{"formula": "NaNiTl2F6", "sg": "I4/mmm", "xc": "SevenNet-0 (machine-learned potential)", "remark": "doubtful", "bulk modulus K [GPa]": 54}
{"formula": "BiCdGaSe", "sg": "R3m", "xc": "vdW-DF2", "N(E) within ~0.2 eV of EF [states/eV per atom]": 0.074, "shear modulus (VRH average) [GPa]": 13.99, "E_Hill [GPa]": 36.48, "elastic stiffness coefficient c11 [GPa]": 52.08, "elastic stiffness coefficient c12 [GPa]": 21.34, "elastic stiffness coefficient c13 [GPa]": 17.77}
{"formula": "CuGeSe4Sn2", "sg": "Pm", "xc": "r2SCAN meta-GGA", "remark": "doubtful: it includes the strain energy of another functional's geometry", "heat of formation [eV per atom]": -0.28}
{"formula": "Hg2PdZr", "sg": "P4/mmm", "xc": "r2SCAN+SOC", "computed band gap Eg [eV]": 0.00}